Calculations on monoclinic C10H16Cl2N2O4 (P2_1/c) with r2SCAN+rVV10 yield a nitrogen electric field gradient (V_zz) of 3.11 ×10²¹ V/m², an electric field gradient asymmetry η at the nitrogen nucleus of 0.87, an abs(C_Q) for N of 1.53 MHz, a highest pure quadrupole resonance frequency of nitrogen of 1.49 MHz, a chlorine electric field gradient (V_zz) of 34.4 ×10²¹ V/m² and an electric field gradient asymmetry η at the chlorine nucleus of 0.13. Calculations on orthorhombic RbSeF5 (Pnma) with r2SCAN yield an effective hole mass parallel to b of 14 mₑ, an effective mass of holes in the c direction of 19 mₑ and an effective mass of holes in the a direction of 23 mₑ. With r2SCAN, we obtain for tetragonal SrMgPd2Ga (I-4m2) a formation energy of -0.65 eV atom⁻¹. With r2SCAN, we obtain for monoclinic Pd6AgZn (C2/m) a ρλ product along the least favorable axis of 17.3 ×10⁻¹⁶ Ω m². With r2SCAN+U, we obtain for orthorhombic Ba2LaTi3O9 (Cmmm) an abs(C_Q) for La of 26.6 MHz and a highest pure quadrupole resonance frequency of lanthanum of 5.60 MHz. Calculations on triclinic C22H20F4I2N4O2 (P-1) with r2SCAN+rVV10 yield a K/μ of 1.98, a longitudinal speed of sound of 3.21 km/s, a shear wave velocity of 1.76 km/s, an average elastic wave velocity v_m of 1.97 km/s, a Debye temperature (Θ_D) of 269 K and a κ_L,min of 0.79 W m⁻¹ K⁻¹. Calculations on orthorhombic AcI2Br (Cmcm) with r2SCAN+rVV10 yield a NN Ac–Br separation of 3.06 angstrom and a NN Ac–I separation of 3.40 angstrom. Calculations on orthorhombic MgNiPdO4 (Imma) with r2SCAN+U yield a K/μ of 2.88, a longitudinal speed of sound of 6.63 km/s, a shear wave velocity of 3.23 km/s, an average elastic wave velocity v_m of 3.63 km/s, a Debye temperature (Θ_D) of 487 K and a κ_L,min of 1.5 W m⁻¹ K⁻¹. Calculations on Na3Li3Sc2F12 (Ia-3d) with r2SCAN yield a pressure derivative of the band gap of 30.8 meV/GPa, a calculated band gap volume deformation potential of -1.39 eV and an inverse volume compressibility of 45.1 GPa. With r2SCAN, we obtain for orthorhombic Re3Ge7 (Cmcm) a real relative permittivity (n² − k²) at 633 nm of 22 and an imaginary part of the dielectric constant at a wavelength of 633 nm of 16. Calculations on tetragonal Y4ScCu5 (P4/mmm) with r2SCAN yield an Im ε_inter at ħω = 3 eV of 6.6 and an Im ε_inter at ħω = 5 eV of 8.1. With r2SCAN+rVV10, we obtain for orthorhombic BiSb2Se4 (Cmcm) a formation energy of -0.22 eV atom⁻¹.